Calculated properties

With HSE, we obtain for LiMn(CO3)2 in P-1 a net magnetization of 0.00 μ_B/atom.